Calculated properties

| compound | symmetry | method | BSE absorption cross-section at the first F K-edge peak [Mb] |
|---|---|---|---|
| nitrogen trifluoride (NF3) | P63mc | the Bethe-Salpeter equation for an X-ray absorption spectrum (on r2SCAN's bands) | 4.80 |